Cd3Br4Cl2 in P-1, #2, -3.6% biaxial strain in the (100) plane by rev-vdW-DF2 (remark: doubtful) -> hole effective mass (harmonic mean over directions) 1.168 m_e
strontium cerate in P3m1, #156, -3% biaxial strain in the (0001) plane, other dimensions held by GGA-PBEsol (remark: doubtful) -> hole effective mass (harmonic mean over directions) 4.103 m_e
InSc2YN4 in R3m, #160 by GGA-PBEsol -> hole effective mass (harmonic mean over directions) 0.410 m_e
cesium magnesium bromide in P63/mmc, #194, on the lattice of CsCdBr3 by PBE+D3(BJ) -> hole effective mass (harmonic mean over directions) 1.520 m_e
NbTaLi2O6 in C2, #5, -0.5% uniaxial strain along [001] by GGA-PBEsol (remark: doubtful) -> hole effective mass (harmonic mean over directions) 1.415 m_e
yttrium hafnate pyrochlore, -0.5% uniaxial strain along [110] by GGA-PBE (remark: doubtful: the differences between the cells may be largely numerical noise or rounding) -> hole effective mass (harmonic mean over directions) 0.775 m_e
Sr2HfTiO6 in Pmm2, +1.2% biaxial strain in the (001) plane by GGA-PBEsol (remark: doubtful) -> hole effective mass (harmonic mean over directions) 1.422 m_e
magnesium metasilicate in R32, #155, -1.2% uniaxial strain along [1-100] by PBEsol+D3 (remark: doubtful) -> hole effective mass (harmonic mean over directions) 2.574 m_e
21R-silicon carbide, +1.6% biaxial strain in the (0001) plane by GFN1-xTB (tight binding) -> hole effective mass (harmonic mean over directions) 0.748 m_e [measured: SiC (6H, P63mc): hole mass = 1 m_e (p-type, Hall measurements)]
MoSeTe in Imm2, Imm2 order with 65% unlike pairs by PBE+D2 -> hole effective mass (harmonic mean over directions) 1.344 m_e
Sn2Ge2Se5S3, free-standing 2D crystal by GLLB-SC -> hole effective mass (harmonic mean over directions) 0.386 m_e
MgCdSe2 in P3m1, #156 by optB88-vdW -> hole effective mass (harmonic mean over directions) 0.349 m_e
ZnMgO2 in Pmn21, #31 by PBE+D3(BJ) (remark: doubtful) -> hole effective mass (harmonic mean over directions) 0.883 m_e
cubic perovskite lead metastannate by GGA-PBEsol (remark: doubtful) -> hole effective mass (harmonic mean over directions) 1.470 m_e
ScGaSi2O7 in C2 by GGA-PBEsol -> hole effective mass (harmonic mean over directions) 2.117 m_e
ZrTiCa2O6 in P4/mmm, #123, at 2 GPa by r²SCAN (remark: doubtful) -> hole effective mass (harmonic mean over directions) 1.316 m_e